Compound	Space group	System	experimental value	Functional	Remark	Result
PdCo2Pt	P4mm, no. 99	-	-	r²SCAN	doubtful: it relaxed to a cell whose proportions differ from the given one's by over 8%; without LO-TO splitting	maximum zone-center phonon frequency (no LO-TO splitting) 267 1/cm
Sc2MgSiO6	R-3, no. 148	-	-	PBEsol	-	lowest ω_opt(Γ) (< 0 if imaginary) 218.9 1/cm; mean electronic dielectric constant ε∞ 4.262; κl,avg (300 K) 10.47 W/m·K; κL perpendicular to c at 300 K 11.11 W/m·K; c-axis lattice thermal conductivity at 300 K 9.209 W/m·K; Tr(κL)/3 at 300 K with zero isotopic mass variance 10.51 W/m·K
PoTe3Se8	C2, no. 5	-	-	rVV10	-	compression modulus 29 GPa
TiCu2Na2Te4	C2/m, no. 12	-	-	r²SCAN	-	V/N 24.8 Å³/atom
Sn2SSe2Te	P3m1	-	-	r2SCAN+rVV10	-	lowest ω_opt(Γ) (< 0 if imaginary) 22.16 1/cm
NiAuSn4	P4/mmm	-	-	HISS	-	V/N 22.3 Å³/atom
ZnHg2PbS4	R3m, no. 160	-	-	PBEsol	without LO-TO splitting	maximum zone-center phonon frequency (no LO-TO splitting) 304 1/cm
Ru2GeSi	Fm-3m, no. 225	-	-	WC	-	electronic density of states near the Fermi level (within about 0.2 eV) 0.179 states/eV per atom; average vF 8.523 10⁵ m/s
NiWO4	P2/c	-1.5% biaxial strain in the (100) plane	unstrained NiWO4 (wolframite, P2/c): band gap = 2.97 eV	BLYP+U	not the ground state	calculated energy gap 2.46 eV
SnSi3	Cmcm	-1.5% biaxial strain in the (100) plane	-	SevenNet-l3i5 (machine-learned potential)	-	energy relative to the unstrained structure 3.776 meV/atom; mean in-plane stress σ∥ (positive = tensile) -1.695 GPa
L12 Ni3Mn	-	+1.6% isotropic strain within the (001) plane	-	PBEsol	-	lowest ω_opt(Γ) (< 0 if imaginary) 205.8 1/cm
HgNa3F6	R3, no. 146	at p = 4 GPa	-	r²SCAN	-	relative change in volume ΔV/V0 -7.455 %
In3P2Sb	I-4m2, no. 119	-	-	r2SCAN+rVV10	-	formation enthalpy -0.25 eV atom⁻¹
Li2Al2Se3Te	C2	-	-	PBEsol	-	V/N 24.4 Å³/atom
In2CuAuTe4	I-4, no. 82	-	-	AM05+U	-	V/N 31.4 Å³/atom
Cd5ZnSe2Te4	P3m1	-	-	r2SCAN0	-	V/N 31.5 Å³/atom